Simulation summary

Calculations on Ni/Si-terminated NiSi(111) with one Ni atom 1.7 Å below the surface replaced by Ru (indexed with b < a < c) with rev-vdW-DF2 yield a vertical offset of Ru above the highest atoms of the clean substrate of -1.50 Å, a distance of Ru from the ideal lattice position of 0.19 Å, a d_min(Ru–Si) of 2.31 Å, a d_min(Ru–Ni) of 2.72 Å, a Bader charge of the ruthenium atom of -1.06 e and a maximum relaxation distance of any host atom of 0.34 Å.